the aqueous cleavage of the Si-N bond of SiF3-NHSi(NH2)3 (a cluster model of silicon nitride) by water (helped by H3PO4), 3 further explicit waters, etchant at 1 mol/L, associative path / ωB97M-V/SMD//B3LYP-D4 (remark: this method missed its lab check) / IM3 adduct electronic energy (vs. free reactants): -106.4 kJ/mol / electronic energy change from the isolated reactants to the fourth TS (cleavage of the silicon–nitrogen bond): -96.6 kJ/mol / ΔE_elec of the product complex vs. separated reactants: -136.5 kJ/mol
bilayer of α-In2Se3-type Al2Te3 (fourfold side down) on α-In2Se3-type Al2Te3 (fourfold side up) midway between AcBbA BaAcB and AcBbA CbBaC stacking, stacking notation starts at the bottom, capitals mark anions / rev-vdW-DF2 in Quantum ESPRESSO on VASP's geometries (remark: not checked against measurements; sensitive to the choice of valence shells) / energy relative to AcBbA BaAcB stacking: 14.90 meV per unit cell
a-In–Ga–Zn–O with cation ratio In:Ga:Zn = 1:1:2, O atom (bonded to 2 In and 2 Zn; to 2 In and 1 Zn without the defect; 3.96 Å from the defect) at an O vacancy holding two H (charge +2; as one H on metal and a hydroxyl; the missing O was bonded to 2 In and 2 Zn; nearest metals Zn at 1.9 Å, In at 2.2 Å, In at 2.5 Å, Zn at 2.6 Å and Ga at 3.3 Å) / DFT (r2SCAN) (remark: such values missed their lab check; a learned potential made the glass) / C_Q(¹⁷O): 2.02 MHz / η_Q: 0.13
hydroxyl-terminated hexagonal La2O3(0001) with a surface OH density of 10.0 nm⁻², reaction O-H* + O-AlMe(OiPr)* → (O)2Al(OiPr)* + CH4 (later ligand exchange; following O-H* + AlMe2(OiPr) → O-AlMe(OiPr)* + CH4; the grafted Al is bonded to one O and one OH of the surface), 1.20 nm² surface cell / rev-vdW-DF2//r2SCAN+rVV10 (remark: not checked against measurements; may be largely strain) / ΔE_rxn (separated products): -0.11 eV / ΔE_r to the adsorbed product state, prior to desorption: -0.26 eV / energy required to desorb the gaseous product: 0.15 eV
4H-SiC(0001) with one H adatom on each top-layer Si, reaction Si-H* + SiH3(NiPr2) → Si-SiH3* + HNiPr2 (ligand exchange on a hydrogen-ended surface), 0.98 nm² supercell / r2SCAN+rVV10 (remark: on the hexagonally stacked one of this polytype's two terraces) / zero-point energy correction to the activation barrier from the adsorbed state: 0.08 eV / zero-point energy of the transition state relative to that of the isolated reactants: 0.07 eV / zero-point correction to the adsorption energy of the unreacted molecule: 0.00 eV / zero-point energy correction to the reaction energy (separated reactants to separated products): 0.06 eV
an O vacancy with added Cl near the interface of Al2O3 on As-terminated In0.5Ga0.5As(001), 1.0 Å into the amorphous Al2O3 from interface 1, the upper As-terminated (001) face of In0.5Ga0.5As against Al2O3 / DFT (r2SCAN) (remark: one site in one model; shallow levels aren't counted) / equilibrium defect charge state across the full band gap of In0.5Ga0.5As: 1 e
Ga-Zn-O in the amorphous phase (Ga:Zn at. ratio 5:1), O atom (bonded to 3 Ga; 2.99 Å from the defect) at an O vacancy holding one H (charge +1; as H on metal; the missing O was bonded to 3 Ga and 1 Zn; nearest metals Ga at 1.7 Å, Ga at 2.1 Å, Ga at 2.3 Å, Zn at 2.8 Å and Ga at 3.5 Å) / LAK on r2SCAN geometries (remark: such values missed their lab check; a learned potential made the glass) / C_Q(¹⁷O): 3.65 MHz
reaction Mo(PhEt)* + O* → Mo* + cyclo[C(CH2CH3)(O)CHCHCHCHCH]* on Mo(321), PhEt: ethylbenzene / harmonic transition-state theory on rev-vdW-DF2 (remark: this method missed its lab check on barriers; an adsorbate's ring lies on the surface, and has nearly left its metal; the saddle is only one stage's, and another may be higher; the barrier may be too low, as DFT didn't follow the whole path; DFT didn't follow the whole path) / log10 of the forward rate constant in s⁻¹ at 200 °C, per site at unit coverages: -13.9 / log10 of the forward rate constant in s⁻¹ at 300 °C, per site at unit coverages: -9.2 / log10 of the forward rate constant in s⁻¹ at 400 °C, per site at unit coverages: -6.0
Ga-Zn-O in the amorphous phase (Ga:Zn at. ratio 1:2), Zn atom (bonded to 4 O; 2.45 Å from the defect) at interstitial H (charge -1; as a hydroxyl; nearest metals Zn at 2.4 Å, Zn at 2.4 Å, Zn at 2.4 Å, Zn at 2.7 Å and Ga at 2.9 Å) / DFT (r2SCAN) (remark: not checked against measurements; a learned potential made the glass; it may ionize in a larger cell; metals trap two of the electrons, and in HSE06 such forms are almost never as stable as charge +1; includes a lasting rearrangement of the glass; without the cell's charged background, about 0.2 eV higher per unit of positive charge; with the core hole its sign may differ) / Zn 1s BE shift (initial state only) vs. mean Zn BE of the defect-free film: 0.00 eV / Zn 1s binding energy shift in the initial-state approximation, relative to the same atom without the defect: 0.03 eV
α-gallium(III) nitride, F–Ge defect pair (F_{i}–Ge_{Ga}), charge 0, Cs symmetry, local vibrational mode: the 3rd highest of 8 found about its light atoms, mostly of atoms other than the defect's F / DFT (r2SCAN) (remark: further local modes may be missing) / fraction of the mode's kinetic energy on one N atom 2.31 Å from the defect F atom: 0.48 / fraction of the mode's kinetic energy on one N atom 2.30 Å from the defect F atom: 0.30 / proportion of the vibrational mode's kinetic energy localised on the fluorine of the defect: 0.09
In-Zn-O in the amorphous phase (In:Zn at. ratio 5:1), In atom (bonded to 5 O; 3.44 Å from the defect) at interstitial H (charge -1; as H on metal; nearest metals Zn at 1.7 Å, In at 2.0 Å, Zn at 2.5 Å, Zn at 3.2 Å and In at 3.3 Å) / DFT (r2SCAN) (remark: such values missed their lab check, which had only other elements; a learned potential made the glass; usually not the lowest form at this charge) / quadrupole coupling constant C_Q of ¹¹⁵In: 193 MHz / η_Q: 0.62
the reaction Cu(P(CH3)3)Cp(g) + 23/2 O3(g) → Cu(s) + P(CH3)3(g) + 4 CO2(g) + CO(g) + 23/2 O2(g) + 5/2 H2O(g) / ωB97M(2) with measured sublimation enthalpies (remark: the same calculation in ωB97M-V missed its lab check) / ΔH(298 K) of reaction: -45.72 eV
tetragonal lead titanium oxide [P4mm], Ni substitutional on Ti, Δμ_i = 0 for all elements, relative to the elemental phases / rev-vdW-DF2 with HSE06 band edges (remark: not checked against measurements) / defect formation enthalpy with the Fermi energy at midgap: 7.09 eV / defect charge state q (E_F at midgap): -2 e
bare wurtzite ZnO(10-10), reaction H2O → OH* + H* (dissociative adsorption), 1.34 nm² cell / HSE06-D3(BJ)//r2SCAN+rVV10 / calculated energy gap of the unreacted thin slab including surface states: 2.51 eV / highest occupied level of the slab relative to the vacuum level before the reaction: -6.72 eV / vacuum-aligned lowest empty level of the slab before the surface reaction: -4.21 eV / calculated thin-slab E_g at the TS including surface states: 2.53 eV / calculated band gap of the thin slab with adsorbed products (surface states included): 2.52 eV
one H2O molecule on free-standing monolayer h-BN with a triangular 16-atom hole (ten B and six N) whose 12 rim atoms are replaced by O, in its physisorption well on the upper side, the relaxed defect's two sides differing and one being called the upper / r2SCAN+rVV10 / height of its centre of mass above the sheet's mid-plane: 2.03 Å / centre-of-mass distance from the centre of the defect measured parallel to the sheet: 3.41 Å / angle between the line from the molecule's O to the mean of its H and the normal that points away from the sheet: 155 degrees / atoms-in-molecules (AIM) net charge of the molecule: -0.01 e / minimum distance between H of the molecule and O of the sheet: 2.19 Å / longest O–H bond in the molecule: 0.970 Å
SiH3(NMe2) adsorbed on hydroxylated monoclinic ZrO2(001), with 7.5 bridging OH per nm², coverage 0.93 per nm², intact / HSE06-D3//r2SCAN+rVV10 (remark: not checked against measurements; at best metastable, as a reacted form is lower in r2SCAN+rVV10) / adsorption energy E_ads (negative = exothermic): -1.09 eV